[DFT-r2SCAN] intermetallic Ag₆InGa₁₂ [R-3m]: bare conduction-electron plasma energy E_p = 4.98 eV, lowest bare plasma energy over all polarisations = 4.76 eV, energy of the lowest plasmon mode = 12.81 eV, plasmonic FOM (−Re ε/Im ε) at 633 nm = 1.2, total solar absorptance of an opaque surface = 19 %, visible transmittance T_vis at a film thickness of 10 nm = 14 %
[DFT-r2SCAN] Hf₂BiAs (hafnium bismuth arsenide) [P6₃/mmc]: bare conduction-electron plasma energy E_p = 2.42 eV, lowest bare plasma energy over all polarisations = 2.18 eV, energy of the lowest plasmon mode = 17.89 eV, total solar absorptance of an opaque surface = 48 %, visible transmittance T_vis at a film thickness of 10 nm = 29 %, width of the hyperbolic frequency range = 0.00 eV
[DFT-r2SCAN] intermetallic Ti₂MoRh [P4/mmm]: bare conduction-electron plasma energy E_p = 4.76 eV, lowest bare plasma energy over all polarisations = 4.27 eV, energy of the lowest plasmon mode = 10.99 eV, plasmonic FOM (−Re ε/Im ε) at 633 nm = 0.17, total solar absorptance of an opaque surface = 37 %, visible transmittance T_vis at a film thickness of 10 nm = 18 %
[DFT-r2SCAN] Zr3Co2CuAl3 [P-62m]: bare conduction-electron plasma energy E_p = 2.33 eV, lowest bare plasma energy over all polarisations = 1.11 eV, energy of the lowest plasmon mode = 16.53 eV, total solar absorptance of an opaque surface = 42 %, visible transmittance T_vis at a film thickness of 10 nm = 16 %, width of the hyperbolic frequency range = 0.08 eV
[r2SCAN+rVV10] Ba2Au2Bi3 [C2/m]: bare conduction-electron plasma energy E_p = 3.14 eV, lowest bare plasma energy over all polarisations = 2.40 eV, energy of the lowest plasmon mode = 10.19 eV, plasmonic FOM (−Re ε/Im ε) at 633 nm = 0.15, total solar absorptance of an opaque surface = 44 %, visible transmittance T_vis at a film thickness of 10 nm = 28 %
[DFT-r2SCAN] Sc₆AlAs₂ (scandium aluminum arsenide) [P-62m]: bare conduction-electron plasma energy E_p = 1.75 eV, lowest bare plasma energy over all polarisations = 1.51 eV, energy of the lowest plasmon mode = 15.22 eV, total solar absorptance of an opaque surface = 54 %, visible transmittance T_vis at a film thickness of 10 nm = 35 %, width of the hyperbolic frequency range = 0.00 eV
[r2SCAN+rVV10] rock-salt ScSb [Fm-3m]: bare conduction-electron plasma energy E_p = 2.72 eV, energy of the lowest plasmon mode = 15.69 eV, total solar absorptance of an opaque surface = 55 %, visible transmittance T_vis at a film thickness of 10 nm = 29 %, average imaginary part of the interband relative permittivity (800–2500 nm) = 12
[DFT-r2SCAN] intermetallic Nb₁₅W [Cmmm]: bare conduction-electron plasma energy E_p = 7.39 eV, lowest bare plasma energy over all polarisations = 6.75 eV, energy of the lowest plasmon mode = 10.56 eV, plasmonic FOM (−Re ε/Im ε) at 633 nm = 0.11, total solar absorptance of an opaque surface = 31 %, visible transmittance T_vis at a film thickness of 10 nm = 21 %
[DFT-r2SCAN] Ti2Pd5 [C2/c]: bare conduction-electron plasma energy E_p = 2.60 eV, lowest bare plasma energy over all polarisations = 2.35 eV, energy of the lowest plasmon mode = 9.47 eV, total solar absorptance of an opaque surface = 41 %, visible transmittance T_vis at a film thickness of 10 nm = 18 %, width of the hyperbolic frequency range = 0.00 eV
[DFT-r2SCAN] Mg4AlSn [P4/mmm]: bare conduction-electron plasma energy E_p = 4.35 eV, lowest bare plasma energy over all polarisations = 4.02 eV, energy of the lowest plasmon mode = 1.29 eV, above-plasmon transparency window width = 0.00 eV, total solar absorptance of an opaque surface = 46 %, visible transmittance T_vis at a film thickness of 10 nm = 11 %
[DFT-r2SCAN] intermetallic InGa₄Sn [P6/mmm]: bare conduction-electron plasma energy E_p = 8.11 eV, lowest bare plasma energy over all polarisations = 7.36 eV, energy of the lowest plasmon mode = 13.04 eV, plasmonic FOM (−Re ε/Im ε) at 633 nm = 0.61, total solar absorptance of an opaque surface = 21 %, visible transmittance T_vis at a film thickness of 10 nm = 10 %
[DFT-r2SCAN] La₃Ni₄Ge₄ (lanthanum nickel germanide) [Immm]: bare conduction-electron plasma energy E_p = 3.18 eV, lowest bare plasma energy over all polarisations = 2.65 eV, energy of the lowest plasmon mode = 14.69 eV, total solar absorptance of an opaque surface = 48 %, visible transmittance T_vis at a film thickness of 10 nm = 36 %, width of the hyperbolic frequency range = 0.00 eV
[DFT-r2SCAN] intermetallic TaCuZn₂ [P4mm]: bare conduction-electron plasma energy E_p = 6.21 eV, lowest bare plasma energy over all polarisations = 5.14 eV, energy of the lowest plasmon mode = 16.04 eV, total solar absorptance of an opaque surface = 40 %, visible transmittance T_vis at a film thickness of 10 nm = 28 %, width of the hyperbolic frequency range = 0.00 eV
[DFT-r2SCAN] MgPdZn [Cmcm]: bare conduction-electron plasma energy E_p = 6.39 eV, lowest bare plasma energy over all polarisations = 5.44 eV, energy of the lowest plasmon mode = 9.83 eV, plasmonic FOM (−Re ε/Im ε) at 633 nm = 1.4, total solar absorptance of an opaque surface = 26 %, visible transmittance T_vis at a film thickness of 10 nm = 37 %
[DFT-r2SCAN] SrIrGa3 [Cmcm]: bare conduction-electron plasma energy E_p = 3.46 eV, lowest bare plasma energy over all polarisations = 3.18 eV, energy of the lowest plasmon mode = 13.05 eV, plasmonic FOM (−Re ε/Im ε) at 633 nm = 0.21, total solar absorptance of an opaque surface = 42 %, visible transmittance T_vis at a film thickness of 10 nm = 25 %
[DFT-r2SCAN] ZrGa2 [Cmmm]: bare conduction-electron plasma energy E_p = 4.20 eV, lowest bare plasma energy over all polarisations = 3.51 eV, energy of the lowest plasmon mode = 15.56 eV, total solar absorptance of an opaque surface = 43 %, visible transmittance T_vis at a film thickness of 10 nm = 19 %, width of the hyperbolic frequency range = 0.00 eV